Calculated properties

Compound; Symmetry; Method; Magnetic moment [μB/atom]
rhombohedral NiBr2; R-3m, No. 166; rev-vdW-DF2; 0.00